{"formula": "copper manganese gallium oxide CuMn2GaO6", "sg": "C2/c, #15", "xc": "r2SCAN+U", "crystal density [g/cm3]": 5.04, "energy above the lowest-energy combination of other phases [meV/atom]": 59}
{"formula": "Lu2Tc3In", "sg": "P63/mmc", "xc": "DFT-r2SCAN", "magnetization M [Bohr magnetons per atom]": 0.00}
{"formula": "hafnium niobium carbide Hf3Nb4C5", "sg": "P-1, #2", "xc": "DFT-r2SCAN", "bulk modulus B_0 [GPa]": 212}
{"formula": "lanthanum yttrium titanium sulfide LaYTi2S6", "sg": "P21/m, #11", "xc": "DFT-r2SCAN", "crystal density [g/cm3]": 4.10, "energy above the lowest-energy combination of other phases [meV/atom]": 68, "cohesive energy per atom [eV per atom]": 5.50}